{"compound": "zinc blende ZnSe", "space_group": "F-43m", "method": "HSE06@PBE", "calculated band gap [eV]": 2.5, "lab value": "band gap = 2.67 eV (300 K, direct)"}